Computed values

* Y2Co3Ge (yttrium cobalt germanide) [No. 194]: r2SCAN density of states within about 0.4 eV of the Fermi level 1.131 states/eV per atom
* B20 NiSi: PBEsol density of states within about 0.4 eV of the Fermi level 0.354 states/eV per atom
* HfSi2 (hafnium silicide) [No. 15]: r2SCAN+SOC density of states within about 0.4 eV of the Fermi level 0.243 states/eV per atom
* beta-AlNi, Hf incorporated on the Al sublattice, 6.25% Hf-doped: BEEF-vdW density of states within about 0.4 eV of the Fermi level 0.451 states/eV per atom
* RhLaSiN [No. 129], neutral vacancy on the La sublattice, simulation box of 32 atoms: r2SCAN+D3(BJ)-ATM density of states within about 0.4 eV of the Fermi level 0.322 states/eV per atom
* Ba2IrO4 (barium iridium oxide) [No. 139], neutral vacancy on the O sublattice (next to 1 Ir), simulation box of 35 atoms: vdW-DF-cx density of states within about 0.4 eV of the Fermi level 0.425 states/eV per atom
* Nb2Si3C5 [No. 156]: vdW-DF-C09 density of states within about 0.4 eV of the Fermi level 0.348 states/eV per atom
* Sr2TaO4 (strontium tantalum oxide) [No. 139]: r2SCAN density of states within about 0.4 eV of the Fermi level 0.332 states/eV per atom
* intermetallic Y3Ag8 [No. 12]: MS0 density of states within about 0.4 eV of the Fermi level 0.436 states/eV per atom
* VW4O12 (vanadium tungsten oxide) [No. 139], neutral native vanadium interstitial, simulation box of 34 atoms: HSE06 density of states within about 0.4 eV of the Fermi level 0.192 states/eV per atom, spin polarisation near the Fermi level 3.65 %, net spin moment of the cell 7.739 μB, largest spin moment on one atom 2.421 μB
* intermetallic NbAu2 [No. 191]: r2SCAN+D3(BJ)-ATM density of states within about 0.4 eV of the Fermi level 0.343 states/eV per atom
* intermetallic SrAu2ZnSn [No. 119], Co incorporated on the Zn sublattice, 1/5 substitution: r2SCAN+rVV10 density of states within about 0.4 eV of the Fermi level 0.448 states/eV per atom, spin polarisation near the Fermi level -8.81 %, net spin moment of the cell 1.941 μB, largest spin moment on one atom 1.999 μB
* TaB2 (tantalum boride) [No. 164], Ba incorporated on the Ta sublattice, 1/18 substitution: PBEsol density of states within about 0.4 eV of the Fermi level 0.300 states/eV per atom
* intermetallic HfPdIn2 [No. 123], neutral In on the Pd site, simulation box of 32 atoms: MS-PBEl density of states within about 0.4 eV of the Fermi level 0.382 states/eV per atom
* Cu2Sb-type AlMnGe [No. 129]: r2SCAN density of states within about 0.4 eV of the Fermi level 0.357 states/eV per atom, spin polarisation near the Fermi level 27.25 %, largest spin moment on one atom 2.383 μB; vs measured: ordered moment 1.7 μB (Cu2Sb type, for Mn, M(I) site)
* intermetallic Pd9Cu2Bi [No. 123], Pt incorporated on the Pd sublattice (site 2 of 4), 1/18 substitution: r2SCAN+rVV10 density of states within about 0.4 eV of the Fermi level 0.789 states/eV per atom